CdCuAgSiTe<sub>4</sub> (space group I-4, No. 82), +2% biaxial strain in (110), no Poisson relaxation by DFT-PBEsol -> E(ε) − E(0) 8.114 meV atom⁻¹, average in-plane stress (tensile positive) 2.156 GPa
SrPtO3 (space group Imma), +1% biaxial strain in the (100) plane by MACE-MPA-0 (machine-learned potential) -> E(ε) − E(0) 1.967 meV atom⁻¹, average in-plane stress (tensile positive) 2.394 GPa
rock salt barium monoxide, +2.4% biaxial strain in (001), no Poisson relaxation by r2SCAN+D4 -> E(ε) − E(0) 11.72 meV atom⁻¹, average in-plane stress (tensile positive) 3.743 GPa
TcRbF<sub>6</sub> (space group Fm-3m, No. 225), +3% biaxial strain in (110), no Poisson relaxation by PET-OMat-S (machine-learned potential) -> E(ε) − E(0) 3.911 meV atom⁻¹, average in-plane stress (tensile positive) 0.709 GPa
Ga<sub>2</sub>Zn<sub>2</sub>O<sub>5</sub> (space group R3m, No. 160), under biaxial strain of -1.5% in the (10-10) plane by DFT-PBEsol -> E(ε) − E(0) 3.407 meV atom⁻¹, average in-plane stress (tensile positive) -3.324 GPa
rubidium hexafluorotantalate(V) (space group Fm-3m, No. 225), uniaxial strain ∥ [001]: +2% by r2SCAN+D3(BJ)-ATM -> E(ε) − E(0) 1.104 meV atom⁻¹, uniaxial stress (tension positive) 0.632 GPa
Sr2CaPbTe4 (space group P2/m), +1.5% uniaxial strain along [001], other dimensions held by DFT-r2SCAN -> E(ε) − E(0) 1.646 meV atom⁻¹, uniaxial stress (tension positive) 0.968 GPa
NiCu<sub>5</sub>Pt<sub>2</sub> (space group I4/mmm, No. 139), under biaxial strain of +2% in the (100) plane by PET-OMAD-S (machine-learned potential) -> E(ε) − E(0) 9.132 meV atom⁻¹, average in-plane stress (tensile positive) 5.868 GPa
CsPbBr3 (space group I4/mcm), +1.6% biaxial strain in the (110) plane, other dimensions held by DFT (LDA) -> E(ε) − E(0) 3.734 meV atom⁻¹, average in-plane stress (tensile positive) 0.976 GPa
NiCo<sub>4</sub>Sc<sub>5</sub> (space group P4/mmm, No. 123), +2.4% [100] uniaxial strain, lateral dimensions fixed by SevenNet-l3i5 (machine-learned potential) -> E(ε) − E(0) 4.504 meV atom⁻¹, uniaxial stress (tension positive) 3.832 GPa
Al<sub>3</sub>Cu<sub>3</sub>NbTa (space group P4mm, No. 99), under biaxial strain of -1.5% in the (001) plane by PET-OMAD-S (machine-learned potential) -> E(ε) − E(0) 4.626 meV atom⁻¹, average in-plane stress (tensile positive) -3.417 GPa
CaCu<sub>2</sub>GeTe<sub>4</sub> (space group I-42m, No. 121), under biaxial strain of -1.6% in the (100) plane by DFT (LDA) -> E(ε) − E(0) 1.330 meV atom⁻¹, average in-plane stress (tensile positive) -0.449 GPa
β-V2O5 (space group P21/m), +1.2% uniaxial strain along [100] by r2SCAN+D3(BJ) -> E(ε) − E(0) 0.832 meV atom⁻¹, uniaxial stress (tension positive) 1.912 GPa
ordered Sc<sub>0.5</sub>In<sub>0.5</sub>N (space group P4/nmm, No. 129), +1.5% biaxial strain in (001), no Poisson relaxation by DFT-PBEsol -> E(ε) − E(0) 6.737 meV atom⁻¹, average in-plane stress (tensile positive) 6.165 GPa
SnPb<sub>3</sub>Se<sub>4</sub> (space group R-3m, No. 166), -3% biaxial strain in (0001), no Poisson relaxation by GFN1-xTB (tight binding) -> E(ε) − E(0) 30.16 meV atom⁻¹, average in-plane stress (tensile positive) -6.775 GPa
HfBa<sub>2</sub>Se<sub>4</sub> (space group I4/mmm, No. 139), under biaxial strain of +1.5% in the (001) plane by PET-OMAD-S+D3(BJ) (machine-learned potential) -> E(ε) − E(0) 5.010 meV atom⁻¹, average in-plane stress (tensile positive) 1.763 GPa
Zn<sub>4</sub>HgSTe<sub>4</sub> (space group R3m, No. 160), uniaxial strain ∥ [1-100]: +1% by DFT-PBEsol -> E(ε) − E(0) 0.411 meV atom⁻¹, uniaxial stress (tension positive) 0.514 GPa
ZrHfS<sub>3</sub>Te (space group Cm, No. 8), +1.5% biaxial strain in (100), no Poisson relaxation by vdW-DF2 -> E(ε) − E(0) 4.335 meV atom⁻¹, average in-plane stress (tensile positive) 1.727 GPa
HgCdZn<sub>2</sub>S<sub>3</sub>Se (space group Pm, No. 6), under biaxial strain of -2.4% in the (001) plane by DFT-r2SCAN -> E(ε) − E(0) 8.276 meV atom⁻¹, average in-plane stress (tensile positive) -2.396 GPa
NiFe<sub>2</sub>Hf<sub>3</sub> (space group P4/mmm, No. 123), uniaxial strain ∥ [100]: +3% by MACE-MPA-0 (machine-learned potential) -> E(ε) − E(0) 7.747 meV atom⁻¹, uniaxial stress (tension positive) 5.278 GPa
tetragonal copper cadmium germanium selenide, uniaxial strain ∥ [100]: +0.8% by DFT-r2SCAN -> E(ε) − E(0) 0.199 meV atom⁻¹, uniaxial stress (tension positive) 0.348 GPa
ferroelectric orthorhombic hafnium dioxide, under biaxial strain of -1% in the (001) plane by DFT-PBEsol -> E(ε) − E(0) 3.327 meV atom⁻¹, average in-plane stress (tensile positive) -4.924 GPa
B3 magnesium telluride, uniaxial strain ∥ [110]: +2.4% by DFT (LDA) -> E(ε) − E(0) 1.837 meV atom⁻¹, uniaxial stress (tension positive) 0.790 GPa
AuTa<sub>4</sub> (space group Fmmm, No. 69), under biaxial strain of -3% in the (010) plane by PET-OMAD-S (machine-learned potential) -> E(ε) − E(0) 23.03 meV atom⁻¹, average in-plane stress (tensile positive) -7.511 GPa